First-principles data

Compound; Symmetry; Theory; Plasma frequency [eV]; Rms Fermi velocity [×10⁵ m/s]; Resistivity times mean free path [×10⁻¹⁶ Ω m²]; Lowest plasma frequency [eV]; Highest plasma frequency [eV]; Resistivity times mean free path along best axis [×10⁻¹⁶ Ω m²]
CLa8N3O4; R-3m; r2SCAN; 4.59; 7.60; 17.8; 4.57; 4.61; 17.8